Calculated properties

Calculations on 3C-GeC (temperature: 300) with Boltzmann equation in r2SCAN+rVV10 yield an isotropically averaged lattice contribution to the thermal conductivity at 300 K (vdW-corrected r2SCAN) of 291.0 W m-1 K-1, a smallest principal value of the lattice thermal conductivity tensor at 300 K from the Boltzmann transport equation with r²SCAN of 290.98 W m-1 K-1, a highest-to-lowest directional ratio of lattice thermal conductivity κl at 300 K obtained by solving the BTE with r2SCAN force constants of 1.00, a mean phonon Γ/ω at 300 K (r2SCAN BTE) of 0.05 % and a coherence fraction κC/(κP + κC) at 300 K from r2SCAN BTE calculations of 0.65 %.

Calculations on monoclinic CsMoF₄ (P2₁/c) (temperature: 300) with DFT (r2SCAN) yield a r2SCAN BTE 4ph share of heat-carrying phonon scattering at T = 300 K of 17.6 % and a phonon MFP at 50% of cumulative κL at 300 K from the Boltzmann transport equation with r2SCAN of 10.7 nm.